Calculated properties

Compound & Symmetry & System & Method & Remark & Result \\
\hline
diffusion of the interstitial C along the coincidence interface of Al3Sc(111) with Ti(0001) & - & 1:4 surface cells in registry, relative rotation 0°, titanium strained by -1.6% and -1.6% & r2SCAN & this method missed its lab check; an idealized interface; the defect probably lies lower away from the interface & segregation energy relative to the same defect in bulk Al3Sc (negative = favourable) -1.43 eV \\
amorphous In-Ga-Zn oxide (In:Ga:Zn = 1:2:1) & - & O atom (bonded to 1 In and 2 Ga; 3.63 Å from the defect) at interstitial H (charge +1; as a hydroxyl; nearest metals Ga at 2.3 Å, Ga at 2.6 Å, In at 2.7 Å, Ga at 2.8 Å and In at 3.0 Å) & r2SCAN & such values missed their lab check; a learned potential made the glass & nuclear quadrupole coupling constant C_Q of ¹⁷O 5.57 MHz; quadrupole asymmetry parameter η 0.33 \\
rearranged form of amorphous Al2O3 with OH & - & recoil ejection of Al(OH) from the surface, kick along the outward normal to the group Al(OH) as a whole, which has 3 Al-O bonds to the surface and whose Al lies 1.63 Å below the highest atom, 1.11 nm² cell at 0 K & r²SCAN molecular dynamics & not checked against measurements; a learned potential made the glass & estimated final outward KE of escaped Al(OH)2 following a recoil of 17.14 eV 1.21 eV \\
BaF2(111) surface & - & reaction Ba* + 2 F* + pyridine(g) → Ba vacancy + BaF2(py)(g) (py = pyridine) at a top Ba atom (originally bonded to 7 F), surface unit cell of 1.48 nm² & ωB97M-V//r²SCAN+rVV10 & not checked against measurements & overall reaction energy, normalized per atom removed 5.43 eV \\
rutile germanium dioxide & - & substitutional nickel on the germanium site (Ni_Ge), total spin moment of 0 μB in the 0 charge state and 1 μB in the -1 charge state & HSE06 + one-dimensional multiphonon theory & from an extrapolated curve; such values missed their lab check badly, and real capture can be far faster & direct non-radiative multiphonon capture cross-section for electrons at room temperature, defect initially in charge state 0 7.3e-21 cm²; direct non-radiative multiphonon capture cross-section for electrons at 150 K, defect initially in charge state 0 4.4e-21 cm²; direct non-radiative multiphonon capture cross-section for electrons at 450 K, defect initially in charge state 0 2.2e-20 cm²; direct multiphonon electron capture coefficient at room temperature for the defect in charge state 0 1.6e-13 cm³/s; local Arrhenius activation energy of the electron-capture cross-section σn at about 300 K, trap charge 0 before capture 0.05 eV \\
aqueous cleavage of the Si-O bond of SiF-O at a corner of the cube Si8O12, whose other corners bear H (a cluster model of SiO2) by F⁻ & - & 3 additional explicit water molecules, 1 M etchant, associative mechanism & ωB97M-V/SMD//B3LYP-D4 & this method missed its lab check & gas-phase electronic component of the free-energy barrier at 25 °C -76.6 kJ/mol; solvation part of ΔG_act (continuum model, T = 25 °C) 72.1 kJ/mol; zero-point energy contribution to the Gibbs free energy of activation at 25 °C 9.6 kJ/mol; thermal enthalpy contribution to the Gibbs free energy of activation at 25 °C -2.5 kJ/mol; -TΔS term in the Gibbs free energy barrier at 25 °C 63.4 kJ/mol \\
gas-phase dissociative electron attachment e⁻ + Mg(OiPr)2 → Mg(OiPr)⁻ + OiPr & - & - & ωB97M-V//ωB97X-D3(BJ) & not checked against measurements & thermochemical threshold at 0 K 2.83 eV \\
alpha-quartz silica & P3221 & carbon–sodium defect pair (C_O–Na_i), charge 0, spin 1/2, about C1 symmetry, nucleus: O with 2 Si at 1.61 to 1.62 Å, 2.79 Å from the atom with the most spin & r²SCAN on HSE06 geometries & - & quadrupolar coupling constant χ of oxygen-17 -5.00 MHz; atomic spin population (Voronoi partitioning) 0.031 electrons \\
anatase titanium dioxide & I41/amd & substitutional cobalt on the titanium site (Co_Ti), charge +1, spin 1, about Cs symmetry, nucleus: O with 3 Ti at 1.92 to 1.99 Å, 4.22 Å from the atom with the most spin, mean of 2 alike & HSE06 & a lower, rearranged state exists & l = 1 component of the spin population in the atom's PAW sphere 0.024 electrons \\
loss of one H atom from adsorbed Mo(CH2CHCH2)4 to the Mo(110) surface, leaving Mo(CH2CHCH2)3(CH2CHCH)* and H*, at a hydrogen precoverage of 11.4 atoms per nm² & - & 1.75 nm² surface supercell & rev-vdW-DF2 & this method missed its lab check on clean surfaces' barriers & forward activation barrier from the adsorbed reactant 0.34 eV \\
amorphous-phase Si4O5N2 & - & reaction Si-O + HCl → Si-Cl + H-O of one molecule with one Si-O bond, local geometry of one site picked for low-energy transition and final states: 1.64 Å bond from the attacked Si (3 O and 1 N ligands) to the leaving O (bound to 2 Si, 94° apart) & r²SCAN+rVV10 & a learned potential made the glass & ZPE correction to the energy of the unreacted molecule next to the bond (relative to the free gas and bare glass) 0.05 eV; zero-point correction to ETS, with the free gas and the empty glass as reference 0.08 eV; zero-point energy correction to the reaction energy (relative to the free gas and the empty glass) 0.15 eV \\
orthorhombic antimony trisulfide & - & cobalt interstitial (Co_i) & r²SCAN+rVV10 with HSE06 band edges & a lower state may be missing; less sure for a partly filled d or f shell; a charge may not be stable & ε(+3/+2) − Ev 0.07 eV; Ec − ε(+3/+2) 1.76 eV \\
cubic yttrium oxide & Ia-3 & aluminum–oxygen defect pair (Al_Y–O_i), charge +1, spin 1/2, on the Y site with 6 O at a mean 2.28 Å, about C1 symmetry, nucleus: O with 1 O at 1.44 Å, 1 Al at 1.92 Å and 2 Y at 2.51 to 2.67 Å, part of the defect, 2.52 Å from the atom with the most spin & r²SCAN on HSE06 geometries & this charge is never the stable one & quadrupolar coupling constant χ of oxygen-17 -17.2 MHz; atomic spin population (Voronoi partitioning) 0.154 electrons \\
HfO2 (polar orthorhombic Pca2₁) doped with Ba on 6.25% of the cation sublattice and charge-balanced by vacancies on 3.12% of O sites & - & biaxially strained (0%) (111) film, single Hf30Ba2O62 SQS, coherent polarization reversal, O-crossing path through Pbcm (cation planes traversed) & r2SCAN & not checked against measurements & ferroelectric switching energy barrier 146.9 meV per formula unit; energy difference between the reversed and initial states at fixed dopant positions 0.0 meV per formula unit; ½ΔP on switching, c-axis component 62.9 μC/cm² \\
m-zirconia & - & yttrium–vacancy defect pair (Y_Zr–v_O), charge 0, spin 1/2, on the O site with 3 Zr at a mean 2.09 Å, about C1 symmetry, nucleus: Zr with 6 O at 2.04 to 2.26 Å, with the most spin & PBEsol on HSE06 geometries & not checked against measurements & quadrupolar coupling constant of ⁹¹Zr -49.9 MHz \\
ruthenium aluminide & Pm-3m & vacancy-mediated zirconium diffusion, from Zr_Ru plus V_Ru, ground-state pair has Zr moved to the Al sublattice, rich-limit chemical potentials from the elements or vanishing vacancy formation energy, competing compounds neglected & r2SCAN & this method missed its lab check; an upper bound; diffusion in real samples may be far faster & activation energy for diffusion including vacancy formation in the ruthenium-rich limit 3.88 eV; activation energy for diffusion including vacancy formation in the aluminum-rich limit 2.46 eV \\
amorphous In-Ga-Zn oxide (In:Ga:Zn = 1:4:1) & - & O atom (bonded to 2 In, 1 Ga and 1 Zn; 3.67 Å from the defect) at interstitial H (charge +1; as a hydroxyl; nearest metals Ga at 2.3 Å, Ga at 2.4 Å, Ga at 2.7 Å, Ga at 3.0 Å and Ga at 3.0 Å) & r2SCAN & not checked against measurements; a learned potential made the glass; without the cell's charged background, about 0.2 eV higher per unit of positive charge; with the core hole its sign may differ & initial-state O 1s core-level binding energy shift relative to the O average in the defect-free film 0.29 eV; initial-state O 1s core-level binding energy shift relative to the same atom in the defect-free structure 0.00 eV \\
o-hafnium oxide & Pca21 & substitutional tantalum on the hafnium site (Ta_Hf), charge 0, spin 1/2, about C1 symmetry, nucleus: Hf with 7 O at 2.04 to 2.23 Å, 3.5 Å from the atom with the most spin & HSE06 & hardly checked against measurements for such a metal; the electron may be partly the host's own; the isotropic part lacks core polarization & smallest-magnitude principal value of the ¹⁷⁷Hf hyperfine tensor 7.42 MHz; ¹⁷⁷Hf principal hyperfine coupling constant (middle by magnitude) 7.95 MHz; hafnium-177 hyperfine interaction tensor eigenvalue farthest from zero 8.49 MHz \\
amorphous In-Ga-Zn oxide (In:Ga:Zn = 3:2:1) & - & In atom (with a share of the trapped electrons; neighbours O at 2.14, 2.17, 2.21 and 2.37 Å; nearest metal Ga at 2.63 Å; 2.1 Å from the defect) at an O vacancy holding one H (charge -1; as H on metal; the missing O was bonded to 2 In, 1 Ga and 1 Zn; nearest metals Ga at 1.6 Å, In at 2.1 Å, In at 2.2 Å, Zn at 2.9 Å and Zn at 3.0 Å) & r2SCAN & a learned potential made the glass; it may ionize in a larger cell; metals trap two of the electrons, and in HSE06 such forms are almost never as stable as charge +1 & Δns in the atomic sphere relative to the same atom without the defect 0.13 \\
elementary step Ru(dmbd)(CO)3* → Ru(CO)3* + dmbd* on NH-precovered Ru(0001) (3.8 NH/nm²) & - & 1.59 nm² cell, dmbd: 2,3-dimethylbutadiene & harmonic transition-state theory on RPBE//rev-vdW-DF2 & a ligand is bound by another atom than usual; a lower path may have been missed; only an estimate, as no saddle converged; may be too fast, as any rise to the separated fragments isn't counted & 200 °C forward rate constant, log10(k/s⁻¹) -5.0; 300 °C forward rate constant, log10(k/s⁻¹) -1.8; 400 °C forward rate constant, log10(k/s⁻¹) 0.5 \\
reduced-density amorphous InGaZnO4 (ρ = 4.75 g cm⁻³) & - & O atom (bonded to 1 In, 1 Ga and 1 Zn; 2.71 Å from the defect) at an O vacancy holding one H (charge -1; as H on metal; the missing O was bonded to 2 In, 1 Ga and 1 Zn; nearest metals In at 1.7 Å, Ga at 2.0 Å, In at 2.4 Å, Zn at 2.7 Å and Zn at 3.4 Å) & HSE06 on r²SCAN geometries & such values missed their lab check; a learned potential made the glass; it may ionize in a larger cell; metals trap two of the electrons, and in HSE06 such forms are almost never as stable as charge +1 & nuclear quadrupole coupling constant C_Q of ¹⁷O 5.70 MHz \\
Pd_3/O-TiN(111) (full O layer on the next N sites) & - & lowest-energy structure found, unreacted with the surface & RPBE & the same calculation in r2SCAN+rVV10 missed its lab check; this method wrongly makes the bulk metal magnetic; an idealized termination & energy per atom above the bulk-metal reference 1.83 eV \\
Si(100)-(2×1) surface made up of H–Si–Si–NH2 dimers with all NH2 groups on one side of the row & - & band of the C-C stretch of CH3 bonded to C (mixed with the N-C stretch of CH2 bonded to C and N; the lower in wavenumber of 2 such; 2 modes per cell) at the reacting site after the step N-H* + Hf(NEtMe)4 → N-Hf(NEtMe)3* + HNEtMe, 1.2 nm² supercell & rev-vdW-DF2 & the product may have lower forms & average length of the stretching bonds 1.535 Å \\
W-site In in amorphous Ru46W28N26 & - & mean across local environments, one per site & r2SCAN & a learned potential made the glass & net atomic charge of In from Bader analysis 0.89 e; Bader atomic volume of In 14.5 Å^3; In magmom 0 μB; distance from In to its nearest neighbor 2.24 Å \\